Simulation summary

PET-OMat-S (machine-learned potential) predicts that Al4SbP3 (space group P-43m) has an excess enthalpy over a mechanical mixture of F$\bar{4}$3m AlP and F$\bar{4}$3m AlSb of 57.62 meV per atom.